First-principles data

| formula | symmetry | theory | result |
|---|---|---|---|
| Hg3HfCl6 | R-3 | HSE06+D3 | mean atomic volume 27.8 Å^3/atom |
| K<sub>2</sub>MgPb<sub>6</sub> | P-3m1 | PBEsol with the coupling to phonons | γ 15.84 mJ/(mol K²) |